Within HSE06 hybrid DFT, the Be$_{B}$–N$_{B}$ complex in h-boron nitride [P6$_3$/mmc, hexagonal] (at the measured lattice, charge 0, spin 1/2, about Cs symmetry, nucleus: B with 3 N at 1.43 to 1.46 Å, 2.48 Å from the atom with the most spin) (remark: in a test radical the isotropic part was over 25% off the all-electron value) is found to have a principal ¹¹B hyperfine value (smallest in size) of -1.61 MHz, a principal ¹¹B hyperfine value (middle in size) of -2.94 MHz, a principal ¹¹B hyperfine value (largest in size) of -7.28 MHz and a core-polarization part of the isotropic ¹¹B hyperfine coupling of -2.16 MHz.